Calculations on holes in the valence band of niobium(IV) oxide [C2/m] with HSE06+SOC yield a Seebeck coefficient at 300 K (doping 1e+18 per cm³) of 576 μV/K, a Seebeck coefficient at 300 K (doping 1e+19 per cm³) of 450 μV/K, a Seebeck coefficient at 300 K (doping 1e+20 per cm³) of 257 μV/K and a Seebeck coefficient at 300 K (doping 1e+21 per cm³) of 99 μV/K.